Computed values

crystal; case; functional; remark; C 1s BE (vs. E_vac of the adsorbate-free surface, one-point calibration to experiment) [eV]
SiO2 (amorphous, Si-CH3 coverage 4.1 nm⁻²); "C atom (in a molecule with no bond to the surface; bonded to 2 H, N and C; one of 4 alike) of intact adsorbed SiH2(NEt2)2, surface concentration Γ = 0.69 nm⁻²"; PBEsol ΔSCF on r²SCAN+rVV10 geometries; "its lab check passed, but had no case like this; one small patch, and a learned potential made the glass"; 289.99